Calculated properties

| formula | symmetry | functional | volume [Å³ per atom] |
|---|---|---|---|
| HfTi3Ga2Si4 | Cm | BEEF-vdW | 15.7 |
| Sn3PbSSe2Te | I4/mmm | PBEsol | 27.5 |